Q: What does r²SCAN give for orthorhombic PdPtCuIn (#47)?
A: The plasma frequency is 5.11 eV, the rms Fermi velocity is 8.47 ×10⁵ m/s, the resistivity times mean free path is 17.1 ×10⁻¹⁶ Ω m², the lowest plasma frequency is 4.21 eV, the highest plasma frequency is 6.23 eV and the resistivity times mean free path along best axis is 11.9 ×10⁻¹⁶ Ω m².

Task: estimate the r²SCAN result for tetragonal CoZn$_{3}$ (#139).
Answer: plasma frequency 1.73 eV, rms Fermi velocity 3.38 ×10⁵ m/s, resistivity times mean free path 61.1 ×10⁻¹⁶ Ω m², lowest plasma frequency 1.62 eV, highest plasma frequency 1.94 eV and resistivity times mean free path along best axis 50.6 ×10⁻¹⁶ Ω m²

Q: What does r²SCAN give for Pd3Ga2 (R-3m)?
A: The plasma frequency is 6.21 eV, the rms Fermi velocity is 10.9 ×10⁵ m/s, the resistivity times mean free path is 14.1 ×10⁻¹⁶ Ω m², the lowest plasma frequency is 4.57 eV, the highest plasma frequency is 6.89 eV and the resistivity times mean free path along best axis is 11.7 ×10⁻¹⁶ Ω m².

Q: What does r²SCAN give for AgMnSe2 (P-3m1)?
A: The plasma frequency is 2.86 eV, the rms Fermi velocity is 4.26 ×10⁵ m/s, the resistivity times mean free path is 29.6 ×10⁻¹⁶ Ω m², the lowest plasma frequency is 2.48 eV, the highest plasma frequency is 3.49 eV and the resistivity times mean free path along best axis is 19.6 ×10⁻¹⁶ Ω m².

Q: What does r²SCAN give for orthorhombic YNi$_{2}$Zn$_{10}$ (#63)?
A: The plasma frequency is 3.95 eV, the rms Fermi velocity is 4.69 ×10⁵ m/s, the resistivity times mean free path is 16.0 ×10⁻¹⁶ Ω m², the lowest plasma frequency is 3.68 eV, the highest plasma frequency is 4.20 eV and the resistivity times mean free path along best axis is 15.1 ×10⁻¹⁶ Ω m².

Q: What does r²SCAN give for tetragonal La$_{2}$Pd$_{4}$ZnAs$_{3}$ (#115)?
A: The plasma frequency is 3.68 eV, the rms Fermi velocity is 4.68 ×10⁵ m/s, the resistivity times mean free path is 18.0 ×10⁻¹⁶ Ω m², the lowest plasma frequency is 2.79 eV, the highest plasma frequency is 4.05 eV and the resistivity times mean free path along best axis is 14.7 ×10⁻¹⁶ Ω m².

Q: What does r²SCAN give for tetragonal Ca$_{2}$Zn$_{4}$GaGe$_{3}$ (#115)?
A: The plasma frequency is 4.60 eV, the rms Fermi velocity is 9.22 ×10⁵ m/s, the resistivity times mean free path is 23.8 ×10⁻¹⁶ Ω m², the lowest plasma frequency is 1.55 eV, the highest plasma frequency is 5.53 eV and the resistivity times mean free path along best axis is 16.9 ×10⁻¹⁶ Ω m².

Task: estimate the r²SCAN result for monoclinic YPdAl$_{11}$ (#12).
Answer: plasma frequency 5.90 eV, rms Fermi velocity 7.33 ×10⁵ m/s, resistivity times mean free path 11.1 ×10⁻¹⁶ Ω m², lowest plasma frequency 4.75 eV, highest plasma frequency 6.96 eV and resistivity times mean free path along best axis 8.35 ×10⁻¹⁶ Ω m²